Compound & Space group & System & Functional & Remark & Result \\
\hline
GeC & P6$_{3}$/mmc & at 1 GPa & r2SCAN+D3(BJ) & doubtful & lowest Γ-point phonon frequency excluding acoustic modes (imaginary reported as negative) 49.11 1/cm \\
TaNbC2 & P-6m2 & on the lattice of TaNbN2 & DFT (r2SCAN) & - & lowest Γ-point phonon frequency excluding acoustic modes (imaginary reported as negative) 139.6 1/cm \\
Fe$_{3}$PdPtNi & P3m1 & - & MACE-MPA-0 (machine-learned potential) & - & lowest Γ-point phonon frequency excluding acoustic modes (imaginary reported as negative) 83.23 1/cm \\
Ti$_{4}$CN$_{3}$ & R-3m & biaxial ε$_{∥}$ = +3%, (0001) plane & DFT (PBEsol) & - & unit-cell parameter a 3.078 Å; length of lattice vector c 28.79 Å; density 5.178 g/cc; average nearest-neighbor distance 2.138 Å; minimum first-shell distance around N 2.134 Å; distance from N to its farthest first-shell neighbor 2.163 Å \\
ScAlO3 & C2/c & - & DFT (r2SCAN) & - & orientationally averaged effective hole mass (harmonic average) 0.942 m₀ \\
In2GaAlO6 & R3 & - & SevenNet-0 (machine-learned potential) & without LO-TO splitting & highest-frequency Γ mode without LO–TO splitting 622 1/cm \\
TiMo & Cmmm & +3.38% shear deformation between [100] and [010] & EAM (force field) & doubtful: it relaxed to a cell whose proportions differ from the given one's by over 8% & lowest Γ-point phonon frequency excluding acoustic modes (imaginary reported as negative) 114.7 1/cm \\
Li$_{2}$Sr & Fd-3m & - & PET-OMat-S (machine-learned potential) & - & ΔH$_{f}$ 0.01 eV/atom \\
rutile SnO2 & P42/mnm & -1% uniaxial strain along [001] & PET-OMat-S (machine-learned potential) & - & lowest Γ-point phonon frequency excluding acoustic modes (imaginary reported as negative) -90.21 1/cm \\
Zr$_{2}$HfCN$_{2}$ & P3m1 & - & DFT (PBE) & - & V/N 12.3 A^3/atom \\
LiNbO$_{3}$ & Pnma & - & DFT (PBE) & doubtful: it includes the strain energy of another functional's geometry & ΔE relative to Pm-3m -127.6 meV/atom \\
Ga$_{5}$AlN$_{6}$ & P31m & (0001) in-plane biaxial strain of +1.5%, no out-of-plane cell relaxation & PET-OMat-S+D3(BJ) (machine-learned potential) & - & strain energy per atom 7.012 meV/atom; direction-averaged in-plane stress σ$_{ip}$ (positive for tension) 6.435 GPa \\
LaGa$_{2}$ & P6/mmm & keeping the YGa$_{2}$ lattice & MACE-MPA-0 (machine-learned potential) & - & G$_{VRH}$ 44.53 GPa; VRH-averaged elastic modulus E 114.2 GPa; elastic tensor component C$_{11}$ 196.3 GPa; elastic tensor component C$_{12}$ 59.64 GPa; elastic tensor component C$_{13}$ 80.36 GPa; elastic tensor component C$_{33}$ 75.10 GPa \\
HfTa$_{3}$O$_{8}$ & P4/mmm & - & DFT (PBEsol) & doubtful & mean density of states in a window of roughly ±0.4 eV centred on E$_{F}$ 0.742 states/eV per atom \\
PbSi$_{5}$N$_{8}$ & R-3m & - & DFT (r2SCAN) & - & V/N 9.4 A^3/atom \\
TiCl$_{3}$ & P-31m & - & rev-vdW-DF2 & - & highest spin moment of any atom 0.833 μB \\
K$_{6}$ZnSe$_{4}$ & P6$_{3}$mc & - & DFT-LDA & doubtful: it includes the strain energy of another functional's geometry & ΔH$_{f}$ -1.11 eV/atom \\
TiTaW$_{2}$ & P4/mmm & - & MS2 & - & ΔH$_{f}$ 0.01 eV/atom \\
Ba$_{2}$TiVS$_{6}$ & P-3m1 & - & CHGNet 0.3.0 (machine-learned potential) & - & V/N 22.8 A^3/atom \\
Li$_{2}$BiNbO$_{6}$ & R3 & - & hybrid DFT (HSE06) & - & calculated lowest direct bandgap 2.906 eV \\
trigonal Se & - & biaxial ε$_{∥}$ = -0.8%, (10-10) plane & PET-OMat-S+D3(BJ) (machine-learned potential) & - & lowest Γ-point phonon frequency excluding acoustic modes (imaginary reported as negative) 115.7 1/cm \\
In3AlPAs3 & R3m & -0.75% biaxial strain in the (0001) plane & DFT-LDA & - & average electron effective mass 0.03 m₀ \\
In2YAlN4 & P3m1 & +1.5% biaxial strain in the (0001) plane & HSE06@PBE & - & calculated lowest direct bandgap 1.556 eV \\
TiNbSi2 & P4/mmm & - & DFT (r2SCAN) & - & mean density of states in a window of roughly ±0.2 eV centred on E$_{F}$ 0.591 states/eV per atom; ⟨v$_{F}$⟩ 4.134 10⁵ m/s; G$_{VRH}$ 46.91 GPa; VRH-averaged elastic modulus E 126.3 GPa; elastic tensor component C$_{11}$ 198.0 GPa; elastic tensor component C$_{12}$ 158.0 GPa \\